First-principles data

| compound | space group | case | method | remark | result | lab value |
|---|---|---|---|---|---|---|
| MgCdZn₂O₄ | Cmmm | neutral O vacancy defect (next to 1 Cd, 1 Mg and 4 Zn), 32 atoms per supercell | DD-r²SCANH | - | computed widest gap near the Fermi level 2.718 eV; computed gap between filled and empty levels 2.718 eV | - |
| ScRuNiSi₂ | I4̄m2 | (100) facet, 9.6 Å thick film | HSE12s | - | work function 4.58 eV | - |
| Hg2Zn4STe5 | P1 | Cu substituting for Zn (site 4 of 4), 1 in 12 | HSE | - | computed widest gap near the Fermi level 1.016 eV; computed gap between filled and empty levels 0.000 eV | - |
| Ga3Al2PAs4 | Cm | - | GGA-PBEsol | - | hole mass (harmonic mean over directions) 0.180 m_e; shear modulus (Hill average) 43.19 GPa; Young's modulus (Hill average) 108.3 GPa; Poisson's ratio (Hill average) 0.254; Vickers hardness (empirical estimate) 6.522 GPa | - |
| Co₂Hf₃Si₄ | C2/m | - | v2-sregTM | - | density of states within about 0.2 eV of the Fermi level 0.560 states/eV per atom | - |
| SrHN | Pnma | (010) surface, 5.8 Å film | vdW-DF-cx | - | ionization energy 2.86 eV | - |
| zinc blende boron nitride | - | Ni substituting for B, substitution level 1/27 | r²SCAN+rVV10 | - | computed widest gap near the Fermi level 2.456 eV; computed gap between filled and empty levels 0.884 eV | undoped BN (zincblende, F-43m): band gap 6.4 eV (300 K, indirect) |
| Mg₅HfAu₆ | P1̄ | neutral Mg vacancy defect (site 3 of 3), relative to the pure elements, supercell of 24 atoms | HSE | doubtful: it includes the strain energy of another functional's geometry | defect formation energy 1.84 eV | - |
| K₂TaNbO₆ | Fm3̄m | - | PBE0 | - | volume 12.6 Å³/atom | - |
| NbMo₄ | Fmmm | - | N12 | - | computed band gap 0.00 eV | - |
| K₂Hg₂AsSb | P3m1 | (112̄0) facet, 7.0 Å thick film | r²SCAN | - | electron affinity 3.53 eV | - |
| In₅P₄Sb | I4̄ | - | BLYP | - | computed band gap 0.23 eV | - |